DFT results

Ti3Mo5 (P4/mmm) by GGA-PBEsol => elastic stiffness coefficient c33 314.0 GPa, elastic stiffness coefficient c44 48.03 GPa, Poisson's ratio from the Hill-averaged bulk and shear moduli 0.354, aggregate compressional wave velocity VP 5.861 km/s, polycrystalline shear wave velocity 2.787 km/s, elastic Debye temperature θD 376.0 K
Ta3MnFe2 (P4/mmm) by r²SCAN => elastic stiffness coefficient c33 350.0 GPa, elastic stiffness coefficient c44 85.83 GPa, Poisson's ratio from the Hill-averaged bulk and shear moduli 0.311, aggregate compressional wave velocity VP 5.062 km/s, polycrystalline shear wave velocity 2.649 km/s, elastic Debye temperature θD 362.6 K
Pt2NiAl4 (R-3m) by r²SCAN => elastic stiffness coefficient c33 269.0 GPa, elastic stiffness coefficient c44 38.09 GPa, Poisson's ratio from the Hill-averaged bulk and shear moduli 0.383, aggregate compressional wave velocity VP 5.000 km/s, polycrystalline shear wave velocity 2.181 km/s, elastic Debye temperature θD 298.9 K
Ni3CuAl2 (P3m1) by r²SCAN => elastic stiffness coefficient c33 337.2 GPa, elastic stiffness coefficient c44 62.25 GPa, Poisson's ratio from the Hill-averaged bulk and shear moduli 0.334, aggregate compressional wave velocity VP 5.976 km/s, polycrystalline shear wave velocity 2.983 km/s, elastic Debye temperature θD 437.6 K
La12Pb3Al (P4/mmm) by GGA-PBEsol => elastic stiffness coefficient c33 68.08 GPa, elastic stiffness coefficient c44 31.78 GPa, Poisson's ratio from the Hill-averaged bulk and shear moduli 0.272, aggregate compressional wave velocity VP 3.151 km/s, polycrystalline shear wave velocity 1.765 km/s, elastic Debye temperature θD 187.1 K
KIrSe2 (P-3m1) by Hartree-Fock+SOC => elastic stiffness coefficient c33 92.26 GPa, elastic stiffness coefficient c44 26.61 GPa, Poisson's ratio from the Hill-averaged bulk and shear moduli 0.229, aggregate compressional wave velocity VP 4.131 km/s, polycrystalline shear wave velocity 2.449 km/s, elastic Debye temperature θD 276.6 K
LaLiCdAs2 (P3m1) by HSE => elastic stiffness coefficient c33 107.6 GPa, elastic stiffness coefficient c44 38.86 GPa, Poisson's ratio from the Hill-averaged bulk and shear moduli 0.233, aggregate compressional wave velocity VP 4.457 km/s, polycrystalline shear wave velocity 2.630 km/s, elastic Debye temperature θD 300.9 K
PbCd4Se5 (I-4) by GGA-PBEsol => elastic stiffness coefficient c33 57.67 GPa, elastic stiffness coefficient c44 9.51 GPa, Poisson's ratio from the Hill-averaged bulk and shear moduli 0.418, aggregate compressional wave velocity VP 3.176 km/s, polycrystalline shear wave velocity 1.194 km/s, elastic Debye temperature θD 129.6 K
SrCa2N2 (P-3m1) by vdW-DF3-opt2 => elastic stiffness coefficient c33 75.66 GPa, elastic stiffness coefficient c44 49.97 GPa, Poisson's ratio from the Hill-averaged bulk and shear moduli 0.303, aggregate compressional wave velocity VP 5.569 km/s, polycrystalline shear wave velocity 2.958 km/s, elastic Debye temperature θD 373.6 K
CaSnCl6 (R-3) by GGA-PBEsol => elastic stiffness coefficient c33 41.81 GPa, elastic stiffness coefficient c44 18.68 GPa, Poisson's ratio from the Hill-averaged bulk and shear moduli 0.253, aggregate compressional wave velocity VP 3.515 km/s, polycrystalline shear wave velocity 2.023 km/s, elastic Debye temperature θD 226.0 K
LuOF (R-3m) by r²SCAN => elastic stiffness coefficient c33 227.8 GPa, elastic stiffness coefficient c44 91.36 GPa, Poisson's ratio from the Hill-averaged bulk and shear moduli 0.304, aggregate compressional wave velocity VP 5.228 km/s, polycrystalline shear wave velocity 2.776 km/s, elastic Debye temperature θD 399.2 K
HfFeAs (P-62m), on the lattice of NbFeAs by GGA-PBEsol => elastic stiffness coefficient c33 388.0 GPa, elastic stiffness coefficient c44 147.6 GPa, Poisson's ratio from the Hill-averaged bulk and shear moduli 0.300, aggregate compressional wave velocity VP 5.717 km/s, polycrystalline shear wave velocity 3.054 km/s, elastic Debye temperature θD 424.5 K
ScTi3N4 (P63/mmc) by r²SCAN => elastic stiffness coefficient c33 533.4 GPa, elastic stiffness coefficient c44 177.1 GPa, Poisson's ratio from the Hill-averaged bulk and shear moduli 0.223, aggregate compressional wave velocity VP 10.04 km/s, polycrystalline shear wave velocity 5.995 km/s, elastic Debye temperature θD 920.4 K
NiAs-type MgSe by optB88-vdW => elastic stiffness coefficient c33 145.6 GPa, elastic stiffness coefficient c44 29.33 GPa, Poisson's ratio from the Hill-averaged bulk and shear moduli 0.267, aggregate compressional wave velocity VP 5.220 km/s, polycrystalline shear wave velocity 2.943 km/s, elastic Debye temperature θD 351.7 K
Tl2Se (P-3m1) by r²SCAN => elastic stiffness coefficient c33 15.37 GPa, elastic stiffness coefficient c44 14.51 GPa, Poisson's ratio from the Hill-averaged bulk and shear moduli 0.291, aggregate compressional wave velocity VP 1.881 km/s, polycrystalline shear wave velocity 1.021 km/s, elastic Debye temperature θD 105.5 K
Mo4AlGeC2 (P-6m2) by r²SCAN => elastic stiffness coefficient c33 355.4 GPa, elastic stiffness coefficient c44 123.4 GPa, Poisson's ratio from the Hill-averaged bulk and shear moduli 0.285, aggregate compressional wave velocity VP 6.636 km/s, polycrystalline shear wave velocity 3.636 km/s, elastic Debye temperature θD 509.8 K